(benzene)(1,3-cyclohexadiene)ruthenium adsorbed on amorphous SiO2 with 4.1 Si-CH3 per nm², coverage 0.69 per nm², intact
functional: r2SCAN+rVV10
remark: not checked against measurements; one small patch, and a learned potential made the glass
E_ads (negative for stable adsorption): -0.60 eV